Formula & Symmetry & Theory & Result \\
\hline
CaGdAgF6 & P-6 & r2SCAN shifted to the HSE06 gap & n(0) 1.62; clamped-ion dielectric permittivity ε(∞) 2.62; optical constant n at 589 nm 1.63; Δn (long-wavelength limit) 0.018; Δn(589 nm) 0.019; Abbe number 76 \\
Sn2RhNiSr & P4/nmm, #129 & r2SCAN & reflectivity for light of wavelength 450 nm 47 %; reflectivity for light of wavelength 550 nm 51 %; reflectivity for light of wavelength 633 nm 58 %; reflectivity for light of wavelength 650 nm 59 % \\
AlMgKF6 & Imma, #74 & r2SCAN shifted to the HSE06 gap & direct absorption onset at α = 1 μm⁻¹ 9.13 eV; calculated onset–gap separation (E_onset − E_gap) 0.41 eV; direct absorption onset at α = 10 μm⁻¹ 10.04 eV; absorption coefficient at 589 nm from direct transitions 0.00 per μm; ideal PCE at 0.5 μm absorber thickness (direct transitions only) 0.0 % \\
Zr2N2Se & Immm, #71 & r2SCAN+SOC & valence-band spin splitting 0.00 meV; VB spin-splitting coefficient α 0.00 eV Å; spin splitting Δ_CB 0.00 meV; linear spin-splitting coefficient of the conduction band 0.00 eV Å \\
Ru2RhGa3 & P4/mmm & r2SCAN & bare conduction-electron plasma energy E_p 6.00 eV; smallest principal Drude plasma energy ħω_p 5.23 eV; energy of the lowest plasmon mode 19.70 eV; solar absorptance α_s (opaque) 42 %; visible light transmittance of a 10 nm film 37 %; hyperbolic bandwidth 0.00 eV \\
SnVLa & P4/nmm, #129 & r2SCAN & unscreened plasma frequency 1.37 eV; root-mean-square Fermi velocity 2.71 ×10⁵ m/s; ρ_0 × λ 80.4 ×10⁻¹⁶ Ω m²; minimum plasma energy ħω_p 0.99 eV; maximum plasma energy ħω_p 1.52 eV; product of resistivity and electron mean free path along the most favourable axis 70.8 ×10⁻¹⁶ Ω m² \\
Fe2U3C5 & I4/mmm, #139 & r2SCAN & interband ε_2 at 3 eV 15; interband ε_2 at 5 eV 7.6 \\
HgNa6F12 & R-3, #148 & r2SCAN & Hg 5d PDOS at E_F (states/eV/Hg atom) 0.37; F 2p PDOS at E_F (states/eV/F atom) 0.74 \\
SnIrY2 & P21/m, #11 & r2SCAN & per-atom electron population of the occupied Sn(5p) states 3.1; band center ε_5p − E_F of occupied Sn states -2.31 eV \\
Ca3Cu4Si2 & C2/m & r2SCAN & mean net atomic charge of Ca from Bader analysis 1.38 e; mean net atomic charge of Cu from Bader analysis -0.66 e; mean net atomic charge of Si from Bader analysis -0.74 e \\
In9Ni2K & P6/mmm, #191 & r2SCAN & shortest Ni–In bond length 2.52 Å; shortest K–In bond length 3.84 Å \\
Ta2MnSr3O9 & P-3m1, #164 & r2SCAN+U shifted to the HSE06 gap & n(0) 2.02; clamped-ion dielectric permittivity ε(∞) 4.07; optical constant n at 589 nm 2.06; Δn (long-wavelength limit) 0.014; Δn(589 nm) 0.013; Abbe number 31 \\